r²SCAN gives Nb₄₈Si₁₅P (11̄0) (No. 1) a γ_surf of 2.18 J/m^2.